Simulation summary

RPBE gives Al-for-Ni substitution at the Si-terminated NiSi2(111) ∥ N-terminated TiN(111) CSL interface (one solute atom per 0.88 nm², matched at 7:12 surface cells, rotated by 10.9°, TiN strained by -2.8% and -2.8%) (remark: not checked against measurements; an idealized interface, with no sites tried inside the TiN) a segregation energy at the most stable site, relative to a substitutional site in bulk NiSi2 (negative = favorable segregation) of -1.47 eV.
r2SCAN predicts that Mg substituting for Ni at the Σ5 (310)[001] symmetric tilt grain boundary in fluorite NiSi2 (one solute atom per 0.92 nm²) (remark: not checked against measurements) has a segregation energy at the most stable site, relative to a substitutional site in bulk NiSi2 (negative = favorable segregation) of -3.05 eV.